compound  case  theory  remark  result
the reaction SiH2Cl2* → SiHCl2* + H* on Si-terminated CoSi2(111) precovered with 3.4 (EtCp) per nm²  1.49 nm² cell  RPBE//rev-vdW-DF2  the layer has a lower arrangement that the search missed; the barrier may be too high, as the path starts above the reactants' lowest state; DFT didn't follow the whole path; the reactant is unbound in this method, so this means little  activation barrier from the adsorbed reactant 0.82 eV
In dangling bond (backed by two P and one O) with Si in place of the In near the interface of Al2O3 on In-terminated InP(001)  0.4 Å into InP from interface 1 (cation-terminated top (001) face of InP, in contact with Al₂O₃)  HSE06  one site in one model; this method missed its lab check  isotropic Si-29 hyperfine coupling of the atom with the most spin (charge state -1) -167.6 MHz
bare 2×2 adatom–rest-atom reconstructed (111) face of Si  Cl atom (in BCl2; bonded to B; one of 2 alike) of reacted BCl3 (split into BCl2 (on Si) and Cl (on Si)), surface coverage 0.65 nm⁻²  r2SCAN on r2SCAN+rVV10 geometries  the real surface's full reconstruction is left out; other products may be lower; less sure, as electrons probably drifted into a level that the hole pulls down  Bader charge of Cl (with the core hole, counting its charge) -0.01 e; adsorbate's gain of Bader electrons with the core hole (which overstates the charge transfer) 0.40
a-InGaO (In:Ga = 1:2)  Ga atom (bonded to 4 O; to 5 O without the defect; 2.37 Å from the defect) at an O vacancy (charge 0; the missing O was bonded to 1 In and 2 Ga; nearest metals In at 1.6 Å, Ga at 1.7 Å, Ga at 2.4 Å, Ga at 3.2 Å and Ga at 3.7 Å)  LAK on r2SCAN geometries  such values missed their lab check; a learned potential made the glass  quadrupole coupling C_Q of ⁷¹Ga 30.4 MHz